Formula & System & Theory & Lowest Wiberg bond order from Au to Cl & Highest Wiberg bond order from Au to Cl & Wiberg bond order from Au to hydroxide & Wiberg bond order from Au to water \\
\hline
[AuCl$_{2}$(OH)(H$_{2}$O)](aq) & singlet square-planar complex & ωB97M-V/SMD//B3LYP-D4 with no outer waters & 0.45 & 0.46 & 0.60 & 0.26 \\